DFT results

## HfO2, recoiling O atom, monoclinic baddeleyite structure, axes a < b < c, β = 99°, bonded to 3 Hf, 192-atom cell at 0 K, kicked along [1 -0.98 0.34], 17° from pointing at a bonded neighbour, on a line that passes 0.6 Å from the Hf atom 2.0 Å ahead
r²SCAN molecular dynamics results
greatest distance of the primary recoil atom from its original site for an initial kinetic energy of 11.9 eV: 1.68 Å
greatest distance of the primary recoil atom from its original site for an initial kinetic energy of 14.3 eV: 1.86 Å
greatest distance of the primary recoil atom from its original site for an initial kinetic energy of 17.2 eV: 2.01 Å
greatest distance of the primary recoil atom from its original site for an initial kinetic energy of 20.6 eV: 2.15 Å
greatest distance of the primary recoil atom from its original site for an initial kinetic energy of 24.8 eV: 2.28 Å
greatest distance of the primary recoil atom from its original site for an initial kinetic energy of 29.7 eV: 2.42 Å